{"compound": "InGaZnO4 (amorphous, quench rate = 270 K/ps)", "system": "O atom (bonded to 3 Ga; 3.39 Å from the defect) at interstitial H (charge -1; as H on metal; nearest metals Zn at 1.7 Å, In at 1.9 Å, Ga at 2.9 Å, In at 3.1 Å and Ga at 3.5 Å)", "method": "r2SCAN meta-GGA", "remark": "such values missed their lab check; a learned potential made the glass; usually not the lowest form at this charge; includes a lasting rearrangement of the glass", "¹⁷O C_Q [MHz]": 5.45, "ηQ": 0.53}